Computed values

We ran DFT-PBEsol on Mg3GeZn2O6 (P3m1) and found that its volume is 12.5 Å³/atom.